DFT results

With HSE06 band edges on the r2SCAN+rVV10 line-up, we obtain for a shorted capacitor of wurtzite Ga0.67Sc0.33N (0001) between Rh-ended RhAl(001) electrodes (8 cation planes thick, ordered alloy with zigzag chains of the rarer cation, CsCl-type RhAl strained to fit the film, abrupt single-domain model) (remark: this method missed its lab check) a φ_Bn at the interface where P points from the electrode into the film of 2.58 eV, a φ_Bn at the interface where P points from the film into the electrode of 2.08 eV, a hole barrier height for polarization directed away from the interface of 1.72 eV and a Φ_p (P pointing toward the interface) of 2.22 eV.

With LDA on r2SCAN+rVV10 geometries, we obtain for a shorted capacitor of wurtzite Al0.67Sc0.33N (0001) between Mo(110) electrodes (8 cation planes thick, ordered alloy with zigzag chains of the rarer cation, bcc Mo strained to fit the film, abrupt single-domain model, with Ta in place of the metal of the electrode's first plane at its top interface, polarized toward the top interface) (remark: the same calculation in HSE06 missed its lab check) a φ_Bn at the interface where P points from the electrode into the film of 0.79 eV, a φ_Bn at the interface where P points from the film into the electrode of 1.12 eV, a hole barrier height for polarization directed away from the interface of 2.03 eV and a Φ_p (P pointing toward the interface) of 1.70 eV.

Calculations on an orthorhombic (Pca2_1) Hf0.5Zr0.5O2(111) ferroelectric capacitor with Ru(0001) electrodes at zero bias (6 cation planes thick, ordered alloy, hcp Ru strained to fit the film, abrupt single-domain model, polarization counted from cubic fluorite, with In in place of all the outermost cations and 1/2 O removed for each outermost cation at its top interface, polarized toward the top interface) with PBEsol on r2SCAN+rVV10 geometries (remark: the same calculation in HSE06 missed its lab check) yield a φ_Bn at the interface where P points from the electrode into the film of 1.62 eV, a φ_Bn at the interface where P points from the film into the electrode of 2.58 eV, a hole barrier height for polarization directed away from the interface of 2.38 eV and a Φ_p (P pointing toward the interface) of 1.42 eV.

Calculations on a ferroelectric o-phase (Pca21) Hf0.5Zr0.5O2 (001) layer between two grounded N-terminated TiN (111) contacts (t = 8 cation layers, ordered alloy, B1 TiN strain-matched to the film, abrupt monodomain model, P = 0 for cubic fluorite, 1/2 excess O per outermost cation at the top interface, P pointing from bottom to top) with RPBE on r2SCAN+rVV10 geometries (remark: the same calculation in HSE06 missed its lab check; an electrode reconstructed) yield a φ_Bn at the interface where P points from the electrode into the film of 2.02 eV, a φ_Bn at the interface where P points from the film into the electrode of 2.42 eV, a hole barrier height for polarization directed away from the interface of 2.13 eV and a Φ_p (P pointing toward the interface) of 1.73 eV.